First-principles data

| formula | symmetry | case | theory | remark | result | measured |
|---|---|---|---|---|---|---|
| FeNb2O6 (iron(II) niobate) | P42/mnm | - | DFT-r2SCAN | - | formation energy from the elements -2.57 eV/atom | - |
| kesterite-type CZTSe | - | (110)-plane biaxial strain: +2.25%, cell clamped out of plane | DFT-HSE06 | - | calculated band-gap energy 0.66 eV | unstrained Cu2ZnSnSe4 (kesterite, I-4): band gap 1.0 eV (approximate value) |
| CrGaF6 | P3 | - | DFT-r2SCAN | - | formation energy from the elements -2.98 eV/atom | - |
| CuPtPd4Au2 | I4/mmm | - | r2SCAN+rVV10 | - | atomic volume 15.0 Å3/atom | - |
| TiCu6Al5 | Cmmm | - | SG4 | - | calculated band-gap energy 0.00 eV | - |
| Al3Cu4 | I4/mmm | +0.5% uniaxial strain along [001] | DFT-r2SCAN | - | average strain perpendicular to the loading direction -0.204 % | - |
| ordered Sn0.5625Si0.4375 | P3m1 | under biaxial strain of +1.5% in the (0001) plane | GFN1-xTB (tight binding) | - | atomic volume 28.7 Å3/atom | - |
| Zr2Ti2Ru3N7 | R3m | - | PET-OMat-S (machine-learned potential) | without LO-TO splitting | ω_max(Γ) 634 cm-1 | - |